First-principles data

HSE06@PBE gives BaSe2Zn (P3m1) a computed Eg of 1.33 eV.